First-principles data

We ran r2SCAN on MgCoRhGa in F-43m, no. 216 and found that its colour CIELAB (L*) is 83, its colour CIELAB (a*) is -1, its colour CIELAB (b*) is 8 and its colour CIELAB (C*) is 8. We ran HSE06 on K₆Pb₂O₅ in P-1, no. 2 and found that its calculated least direct gap is 3.08 eV, its calculated band gap with spin-orbit coupling is 3.09 eV and its calculated least direct gap with spin-orbit coupling is 3.09 eV. When C₂₀H₁₈I₄N₄O₂ in P-1, no. 2 is calculated with r2SCAN+rVV10, the nearest neighbours (H–N) is 1.02 Å, the nearest neighbours (C–H) is 1.09 Å, the nearest neighbours (C–N) is 1.15 Å, the nearest neighbours (C–C) is 1.23 Å, the nearest neighbours (C–O) is 1.24 Å and the nearest neighbours (C–I) is 2.12 Å. When ZrPd₂Si₂ in I4/mmm, no. 139 is calculated with r2SCAN, the formation energy is -0.81 eV per atom.